{"compound": "MnFe3(PO4)4", "space_group": "Pc, No. 7", "method": "r²SCAN+U", "B0 [GPa]": 58}
{"compound": "Be2GeSiN4", "space_group": "I-4, No. 82", "method": "r²SCAN+rVV10", "B0 [GPa]": 226}
{"compound": "WMoO2(OH)2", "space_group": "P-1, No. 2", "method": "r²SCAN+U", "B0 [GPa]": 106}
{"compound": "VMn2Co3Ge2P", "space_group": "Amm2, No. 38", "method": "r²SCAN", "B0 [GPa]": 166}
{"compound": "TaNbPo4Te2", "space_group": "Amm2, No. 38", "method": "r²SCAN+rVV10", "B0 [GPa]": 41}
{"compound": "rock-salt MnS", "method": "r²SCAN+rVV10", "B0 [GPa]": 87, "measured": "bulk modulus = 72 GPa"}
{"compound": "YMg3Hf12C4N12", "space_group": "Fmm2, No. 42", "method": "r²SCAN", "B0 [GPa]": 241}
{"compound": "Hf2MoC3", "space_group": "P63/mmc", "method": "r²SCAN", "B0 [GPa]": 283}
{"compound": "BeSiN2", "space_group": "Pmc2_1, No. 26", "method": "r²SCAN", "B0 [GPa]": 242}
{"compound": "WB2C2", "space_group": "P-6m2, No. 187", "method": "r²SCAN", "B0 [GPa]": 331}
{"compound": "MnFe3O5", "space_group": "Cmcm, No. 63", "method": "r²SCAN+U", "B0 [GPa]": 183}
{"compound": "Nb2FeOsSb2", "space_group": "P-4m2, No. 115", "method": "r²SCAN", "B0 [GPa]": 185}